At the r2SCAN+D3(BJ)-ATM level, a two-dimensional crystal of monoclinic ZrS2Br2 [C2/m, monoclinic] (3 ML) shows a calculated minimum direct band gap of 1.804 eV. According to HISS, trigonal Sn2SrTe3 [P-3m1, trigonal] has a calculated minimum direct band gap of 1.189 eV and a hole effective mass mh* harmonically averaged over directions of 0.184 m₀. According to HSE06+D3, monoclinic MoWS2Te2 [P2/m, monoclinic] has a calculated minimum direct band gap of 1.704 eV. According to hybrid DFT (HSE06), the (010) monoclinic In3YLa2Te6 surface [C2/m, monoclinic] (6.7 Å slab) has a calculated minimum direct band gap of 0.969 eV. According to HISS, the (11-20) surface of PbTe [P63/mmc] (13.5 Å film) has a calculated minimum direct band gap of 1.247 eV. Experimentally, bulk PbTe (rocksalt, Fm-3m) has a smallest direct gap of 0.32 eV (300 K, direct). At the hybrid DFT (HSE06) level, the (11-20) hexagonal BiAuSr surface [P63mc, hexagonal] (9.6 Å slab) shows a calculated minimum direct band gap of 0.157 eV. At the HISS+SOC level, the (010) surface of CdSbO2Cl [P21/m] (8.0 Å film) shows a calculated minimum direct band gap of 3.955 eV. At the hybrid DFT (HSE06) level, the (100) orthorhombic HgCdOSe surface [Pca21, orthorhombic] (13.4 Å slab) shows a calculated minimum direct band gap of 1.020 eV. At the HSEsol level, AcZnAsO [P4/nmm] shows a calculated minimum direct band gap of 1.086 eV. At the vdW-DF-C09 level, the (001) orthorhombic AlSc3N4 surface [Pmmn, orthorhombic] (12.3 Å slab) shows a calculated minimum direct band gap of 0.671 eV. According to evGW0@r2SCAN, monoclinic PtS2Cl2 [C2/m, monoclinic] has a calculated minimum direct band gap of 1.831 eV. According to HISS, NaLiZnO2 [C2/m] has a calculated minimum direct band gap of 4.270 eV. At the HISS+SOC level, the (11-20) surface of PbGeTeO6 [P312] (7.7 Å film) shows a calculated minimum direct band gap of 4.556 eV. According to DFT (r2SCAN), the (11-20) rhombohedral Cd4NaAs3 surface [R-3m, rhombohedral] (8.9 Å slab) has a calculated minimum direct band gap of 0.353 eV. At the r2SCAN+rVV10 level, a two-dimensional crystal of monoclinic Pd2SeS3 [Pc, monoclinic] (2 ML) shows a calculated minimum direct band gap of 1.080 eV. At the hybrid DFT (HSE06) level, the (010) surface plane of pucherite (BVO) (11.9 Å slab) shows a calculated minimum direct band gap of 4.018 eV.